Calculated properties

According to r2SCAN on HSE06 geometries, the hydrogen-calcium pair (Hᵢ–Ca_Y) in cubic Y₂O₃ (charge -1, spin 1/2, on the Y site with 6 O at a mean 2.28 Å, about C1 symmetry, nucleus: Ca with 6 O at 2.36 to 2.38 Å, part of the defect, 4.15 Å from the atom with the most spin) (remark: this charge is never the stable one; the isotropic part lacks core polarization) has an isotropic ⁴³Ca hyperfine coupling a of -2.89 MHz and an axial ⁴³Ca hyperfine coupling b (A∥ = a + 2b) of -0.54 MHz.
According to r2SCAN on HSE06 geometries, the tungsten-calcium pair (W_Hf–Ca_Hf) in m-HfO₂ (charge +1, spin 1/2, about C1 symmetry, nucleus: Ca with 7 O at 2.22 to 2.43 Å, part of the defect, 2.27 Å from the atom with the most spin) (remark: this charge is never the stable one; the isotropic part lacks core polarization) has an isotropic ⁴³Ca hyperfine coupling a of 0.75 MHz and an axial ⁴³Ca hyperfine coupling b (A∥ = a + 2b) of -0.57 MHz.